Simulation summary

diamond cubic Si (space group Fd-3m), interstitial Cu, charge 0, spin 1/2, about Td symmetry, nucleus: Si with 4 Si at 2.36 to 2.39 Å and 1 Cu at 2.42 Å, 2.42 Å from the atom with the most spin, mean of 4 alike | HSE06 (remark: probably depends on the cell's size) | Voronoi spin population of the atom 0.016 electrons | Ns↑ − Ns↓ in the atom's PAW sphere 0.003 electrons | atomic p spin population ρp (PAW sphere) -0.001 electrons | Nd↑ − Nd↓ in the atom's PAW sphere 0.004 electrons
corundum (aluminum(III) oxide), silver at the aluminum position, charge +1, spin 1/2, about C1 symmetry, nucleus: O with 3 Al at 1.86 to 1.99 Å and 1 Ag at 1.96 Å, 1.96 Å from the atom with the most spin | r²SCAN on HSE06 geometries (remark: in a test radical the isotropic part was over 25% off the all-electron value) | isotropic part of the ¹⁷O hyperfine tensor -11.8 MHz | anisotropic part b of the ¹⁷O hyperfine interaction (A∥ = a_iso + 2b) -4.87 MHz
amorphous In-Ga-Zn oxide (In:Ga:Zn = 2:3:1), O atom (bonded to 2 In and 1 Ga; to 3 In and 1 Ga without the defect; 2.73 Å from the defect) at an O vacancy (charge 0; the missing O was bonded to 1 In and 2 Ga; nearest metals In at 1.3 Å, Ga at 1.8 Å, Ga at 2.4 Å, In at 3.3 Å and Zn at 3.5 Å) | r2SCAN (remark: not checked against measurements; a learned potential made the glass; with the core hole its sign may differ) | initial-state chemical shift of the O 1s binding energy from its mean in the defect-free film 0.04 eV | ΔEB(O 1s, initial state) with respect to the same site in the defect-free cell -0.21 eV
the reaction SiH2Br2* → SiH2Br* + Br* on Sc/Si-terminated ScSi(010) (axes c < a < b) | rev-vdW-DF2 (remark: this method missed its lab check; an adsorbate has partly split; it probably has a faster way to split; no saddle was found on the path) | energy barrier of the proposed pathway from the adsorbed reactant 0.00 eV
an extra Au atom in amorphous HfO2, charge +1, Fermi level at mid-gap, mean over cells' lowest sites | DD-PBE0 on r²SCAN geometries (remark: not checked against measurements; a learned potential made the glass) | solution energy relative to an isolated Au atom -0.85 eV
amorphous gallium zinc oxide with an atomic Ga:Zn ratio of 5:1, O atom (bonded to 3 Ga; 3.82 Å from the defect) at interstitial H (charge -1; as H on metal; nearest metals Ga at 1.7 Å, Ga at 1.8 Å, Ga at 2.8 Å, Ga at 3.0 Å and Ga at 3.6 Å) | HSE06 on r²SCAN geometries (remark: such values missed their lab check; a learned potential made the glass; usually not the lowest form at this charge; includes a lasting rearrangement of the glass) | ¹⁷O quadrupolar coupling constant C_Q 5.22 MHz
zinc-blende SiGe (space group F-43m), P on Ge's site next to a vacancy of Si, an ordered alloy, net spin 0 μB at charge +1 and 1 μB at charge 0 | r2SCAN (remark: one charge would lose its carrier to a band; such values missed their lab check) | energy released on relaxing charge state +1 from the equilibrium geometry of charge state 0 to its own 0.07 eV | electron–phonon coupling strength (Huang–Rhys factor) in charge state +1, from the geometry of charge state 0 7.8 | effective harmonic phonon energy of the q = +1 potential energy curve in the +1/0 configuration coordinate diagram 8 meV | energy released on relaxing charge state 0 from the equilibrium geometry of charge state +1 to its own 0.07 eV | electron–phonon coupling strength (Huang–Rhys factor) in charge state 0, from the geometry of charge state +1 8.1 | effective harmonic phonon energy of the q = 0 potential energy curve in the +1/0 configuration coordinate diagram 9 meV
short-circuited Ru(0001)/Hf0.5Zr0.5O2(111)/Ru(0001) capacitor with a polar Pca2_1 film, 6 cation planes thick, ordered alloy, hcp Ru strained to fit the film, abrupt single-domain model, polarization counted from cubic fluorite, with Sr in place of all the outermost cations and 1 O removed for each outermost cation at its top interface, polarized away from the top interface, polarity named as it started, at the interface that the polarization points away from | r²SCAN+rVV10 (remark: not checked against measurements; the film didn't stay uniform, so its phase and any polarization are only the starting ones; the film reconstructed here) | film–electrode spacing, measured from the outermost cations to the first electrode plane 3.08 Å | intralayer buckling of the electrode's 1st layer 0.13 Å | total Bader charge in the interface-side half of the electrode slab -0.01 e/nm²
a-InGaZnO (In:Ga:Zn = 2:1:3), Ga atom (neighbours O at 1.81, 1.88, 2.14 and 2.14 Å; H at 1.65 Å; nearest metal Zn at 2.94 Å; 1.65 Å from the defect) at an O vacancy holding one H (charge +1; as H on metal; the missing O was bonded to 2 In, 1 Ga and 1 Zn; nearest metals Ga at 1.7 Å, In at 2.2 Å, In at 2.5 Å, Zn at 2.5 Å and Ga at 3.2 Å) | LAK on r²SCAN geometries (remark: such values missed their lab check; a learned potential made the glass) | nuclear quadrupole coupling constant C_Q of ⁷¹Ga -27.7 MHz | quadrupolar asymmetry parameter ηQ 0.66
anatase titanium(IV) oxide, nitrogen at the oxygen position complexed with nitrogen at the oxygen position, charge +1, spin 1/2, about Cs symmetry, nucleus: O with 3 Ti at 1.84 to 1.95 Å, 2.63 Å from the atom with the most spin | HSE06 (remark: this charge is never the stable one) | isotropic part of the ¹⁷O hyperfine tensor -0.51 MHz | anisotropic part b of the ¹⁷O hyperfine interaction (A∥ = a_iso + 2b) -1.33 MHz | eQV_zz/h at the ¹⁷O nucleus -1.01 MHz | electric field gradient asymmetry parameter 0.61 | Voronoi spin population of the atom 0.008 electrons | atomic p spin population ρp (PAW sphere) 0.005 electrons
amorphous In-Ga-Zn oxide (In:Ga:Zn = 3:2:1), Ga atom (bonded to 5 O; 2.93 Å from the defect) at interstitial H (charge -1; as H on metal; nearest metals In at 1.8 Å, Ga at 2.4 Å, Ga at 2.9 Å, In at 2.9 Å and Zn at 3.0 Å) | r2SCAN (remark: not checked against measurements; a learned potential made the glass; usually not the lowest form at this charge; without the cell's charged background, about 0.2 eV higher per unit of positive charge; with the core hole its sign may differ) | initial-state chemical shift of the Ga 1s binding energy from its mean in the defect-free film -0.24 eV | ΔEB(Ga 1s, initial state) with respect to the same site in the defect-free cell 0.00 eV
amorphous In-Zn oxide (In:Zn = 2:1), O atom (bonded to 4 Zn; 3.65 Å from the defect) at interstitial H (charge +1; as a hydroxyl; nearest metals Zn at 2.4 Å, Zn at 2.5 Å, Zn at 2.5 Å, In at 2.8 Å and Zn at 2.9 Å) | r2SCAN (remark: not checked against measurements; a learned potential made the glass; without the cell's charged background, about 0.2 eV higher per unit of positive charge; with the core hole its sign may differ) | initial-state chemical shift of the O 1s binding energy from its mean in the defect-free film 0.16 eV | ΔEB(O 1s, initial state) with respect to the same site in the defect-free cell 0.12 eV
gaseous Rh(CO)(N2), name: carbonyl(dinitrogen)rhodium | binary-encounter-Bethe (BEB) theory on G0W0 levels//ωB97X-D3(BJ) (remark: not checked against measurements) | Maxwellian electron-impact ionization rate coefficient at Te = 2 eV 8.3e-16 m³/s | Maxwellian electron-impact ionization rate coefficient at Te = 3 eV 4.7e-15 m³/s | Maxwellian electron-impact ionization rate coefficient at Te = 5 eV 2.3e-14 m³/s | Maxwellian electron-impact ionization rate coefficient at Te = 10 eV 9.8e-14 m³/s
IrSi (iridium monosilicide) (space group Pnma, no. 62), freestanding 1.25 nm thick membrane with (101) surface orientation, made, 18 atomic layers thick, Ir surface and Si subsurface layers on each side, 0.21 Å apart before relaxation | PBEsol on rescaled r²SCAN geometries (remark: functionals differ widely on its moments) | electronic density of states at the Fermi energy, N(EF) 0.480 states/(eV atom)
4H-carborundum, oxygen interstitial defect complexed with magnesium at the silicon position, 4H polytype, charge +1, spin 1/2, on the quasi-cubic site of Si, about C1 symmetry, nucleus: Si with 4 C at 1.86 to 1.88 Å, 1.86 Å from the atom with the most spin, the higher in isotropic coupling's size of 2 such | PBEsol on HSE06 geometries | Voronoi spin population of the atom 0.006 electrons
a-SnO2 with interstitial H | HSE06 (relaxed in HSE06) (remark: a learned potential made the glass; not checked against measurements; some of its traps are shallow in r2SCAN, and may ionise in a larger cell) | standard deviation σ across sites of the energy of H bound as O–H beside two trapped electrons with respect to hydridic H, both at charge -1 0.47 eV
zinc-blende GaAs (space group F-43m), B on Ga's site next to O on As's site, charge 0, spin 1/2, about C3v symmetry, nucleus: B with 3 As at 2.06 Å, part of the defect and with the most spin | HSE06 (remark: this charge is never the stable one; in a test radical the isotropic part was over 25% off the all-electron value) | A(¹¹B) principal value (smallest in magnitude) 85.4 MHz | intermediate-magnitude principal value of the ¹¹B hyperfine tensor 85.4 MHz | principal ¹¹B hyperfine coupling constant with the largest absolute value 180 MHz | core-polarization contribution to the ¹¹B isotropic hyperfine coupling constant -44.3 MHz
the reaction MoOCl4* → MoOCl3* + Cl* on Si-terminated Mo3Si(110) precovered with 7.4 Cl per nm², 1.35 nm² cell | harmonic transition-state theory on RPBE//rev-vdW-DF2 (remark: the layer rearranges into a higher form than its reference, and a lower one may exist; only an estimate, as no saddle converged; may be too fast, as any rise to the separated fragments isn't counted; the reactant is unbound in this method, so this means little) | log10 kf(200 °C) in s⁻¹ -18.5 | log10 kf(300 °C) in s⁻¹ -13.5 | log10 kf(400 °C) in s⁻¹ -9.9
solid La(thd)3(bipy), hypothetical molecular crystal isostructural with its dysprosium counterpart, space group P-1, 2 formula units per primitive cell | rev-vdW-DF2 (remark: this method missed its lab check on differences between like compounds; probably too high, as the crystal has no thermal expansion or disorder; a very soft mode may overstate the entropy and pressure) | entropy of sublimation at 298 K and 1 bar 364 J/(mol K)
the aqueous cleavage of the B-O bond of B(OH)F-OSi(OH)3 (a cluster model of borosilicate glass) by H3PO4 with H3O⁺, 3 further explicit waters, etchant at 1 mol/L, its parts already together, associative path | LC-ωPBE-D3(BJ)/SMD//B3LYP-D4 (remark: this method missed its lab check; the change with temperature is unreliable) | log10 k (Eyring, per bond, k in s⁻¹, 80 °C, 1 M preassociated etchant) 3.1 | log10 k (Eyring, per bond, k in s⁻¹, 160 °C, 1 M preassociated etchant) 3.0
Si vacancy near the 4H-SiC/nitrided SiO2 interface, polar faces, 3.2 Å into the 4H-SiC from interface 1, the Si face, (0001), of 4H-SiC against nitrided SiO2, at a site bonded to 4 C | TASK (remark: one site in one model; the defect moves or rebonds away from this site; its rebonding leaves an atom further out short of a bond; a broken-symmetry spin state; the same calculation in HSE06 missed its lab check) | +1/0 trap level above the valence band edge of 4H-SiC 1.58 eV
CoSi2 (space group Fm-3m), randomly placed Sn atoms on Si sites, 12.1 per 100 lattice sites, or 18% of the Si sites, atoms at rest, averaged over directions | LDA + Kubo-Greenwood on PBEsol geometries (remark: over 15% unsure, as the sampled cells differ) | ρ0 24.6 μΩ·cm | ρ_res/c (c = defect concentration) 2.0 μΩ cm per % of sites
clean Ru(0001), band of the symmetric Ti-Cl stretch of Cl bonded to Ru and Ti (mixed with the Ti-Cl stretch of Cl bonded to two Ru and Ti; Ru-Ti stretch of Ti bonded to three Cl and Ru; one mode per cell) at the reacting site after the step TiCl4 → TiCl3* + Cl*, computational cell 1.0 nm² in area | rev-vdW-DF2 (remark: not checked against measurements; the product may have lower forms) | per-cell infrared absorption intensity for light polarized normal to the surface 5.6 km/mol
hydrogen transfer from adsorbed Hf(CH3)2 to the Si-terminated HfSi(210) surface (b < c < a setting) to form adsorbed Hf(CH2)(CH3) | harmonic transition-state theory on optB88-vdW//rev-vdW-DF2 (remark: the same calculation in rev-vdW-DF2 missed its lab check on barriers) | log10 kf(200 °C) in s⁻¹ 2.9 | log10 kf(300 °C) in s⁻¹ 4.7 | log10 kf(400 °C) in s⁻¹ 5.9 | log10 of the site-normalized backward rate constant in s⁻¹ at unit coverages, 300 °C 8.0
low-cristobalite SiO2(101) (single-silanol coverage: 4.9 nm⁻²), band of the Hf-O stretch of OH bonded to Hf (mixed with the bend of OH bonded to Hf; the lower in wavenumber of 2 such; 2 modes per cell) at the reacting site before the step Hf-O-H* + ZrCl4 → Hf-O-ZrCl3* + HCl (earlier: HfCl4 binds at O-H and loses Cl as HCl, then H2O replaces the grafted group's Cl with OH, releasing HCl (three times)), computational cell 1.6 nm² in area | PBEsol (remark: not checked against measurements; rough, from few k-points) | IIR per cell (in-plane, x + y) 440 km/mol
2H-WSe2:Re (P63/mmc, [Re] = 5.0×10²⁰ cm⁻³, 3.12% of W sites), bulk vdW solid, neutral dopant array, undoped-host lattice parameters from r2SCAN+rVV10, site point group mm2, SOC off | TASK on r²SCAN+rVV10 geometries (remark: not checked against measurements; another form is close in energy, and other methods may prefer it; other states lie between the host-like edges) | computed doping-induced band gap change between the host-like band edges 0.000 eV
Zr4Al3 (space group P6/mmm), interstitial O next to a vacancy of Al | RPBE + defect scattering theory (remark: not checked against measurements) | direction-averaged residual resistivity per atomic percent in the dilute limit 34.6 μΩ cm per at.%
amorphous indium zinc oxide with an atomic In:Zn ratio of 1:3, O atom (bonded to 1 In and 3 Zn; 3.88 Å from the defect) at an O vacancy (charge 0; the missing O was bonded to 3 In and 1 Zn; nearest metals In at 1.8 Å, In at 2.0 Å, Zn at 2.5 Å, In at 2.7 Å and In at 3.5 Å) | LAK on r²SCAN geometries (remark: such values missed their lab check; a learned potential made the glass; it may ionize in a larger cell) | ¹⁷O quadrupolar coupling constant C_Q 2.15 MHz
CCCHCO* dissociation into CHCC* and CO* on Rh(100) | harmonic transition-state theory on r²SCAN+rVV10//rev-vdW-DF2 (remark: the same calculation in rev-vdW-DF2 missed its lab check on barriers) | log10 kf(200 °C) in s⁻¹ 8.0 | log10 kf(300 °C) in s⁻¹ 8.9 | log10 kf(400 °C) in s⁻¹ 9.5 | log10 of the site-normalized backward rate constant in s⁻¹ at unit coverages, 300 °C 3.6
NiSi (space group Pnma), randomly placed Ag atoms on Ni sites, 6.2 per 100 lattice sites, or 12% of the Ni sites, atoms at rest, averaged over directions | PBEsol + Kubo-Greenwood (remark: the extrapolation to zero broadening is over 20% unsure) | ρ0 10.0 μΩ·cm | ρ_res/c (c = defect concentration) 1.6 μΩ cm per % of sites
α-gallium mononitride, iron at the gallium position complexed with cadmium at the gallium position, charge -1, spin 5/2, about Cs symmetry, nucleus: Ga with 4 N at 1.94 to 1.95 Å, 3.17 Å from the atom with the most spin, mean of 2 alike, the lower in isotropic coupling's size of 2 such | DD-PBE0 on HSE06 geometries (remark: the isotropic part lacks core polarization) | Fermi contact term for ⁶⁹Ga 6.49 MHz | dipolar hyperfine coupling T(⁶⁹Ga) (A∥ = A_iso + 2T) 0.87 MHz
wurtzite zinc monoxide (space group P63mc, no. 186), nitrogen at the oxygen position complexed with silver at the zinc position, charge +1, spin 1/2, about Cs symmetry, nucleus: N with 1 O at 1.27 Å, 1 Zn at 1.99 Å and 1 Ag at 2.12 Å, part of the defect and with the most spin | r²SCAN on HSE06 geometries (remark: this charge is never the stable one; the ground state is unsure; in a test radical the isotropic part was over 25% off the all-electron value) | a_iso(¹⁴N) 52.3 MHz | dipolar hyperfine coupling T of ¹⁴N (A∥ = A_iso + 2T) 34.3 MHz